Calculations on Fe4CoNi [P2/m] with MEAM (force field) (remark: doubtful: the cell and its end members may not have kept one structure) yield an energy of mixing from Fe2Co and Fe2Ni in the I4/mmm structure of -4.867 meV/atom.